First-principles data

ordered Ga$_{0.5}$Al$_{0.5}$P$_{0.25}$Sb$_{0.75}$ (space group R3m), neutral P-on-Ga antisite defect (next to 3 P and 1 Sb), relative to the pure elements, supercell of 32 atoms by LDA (remark: doubtful: it includes the strain energy of another functional's geometry) -> defect formation energy 1.79 eV
kesterite-type Cu$_{2}$ZnSnS$_{4}$, neutral H interstitial, relative to the pure elements, supercell of 32 atoms by PBE -> defect formation energy 1.17 eV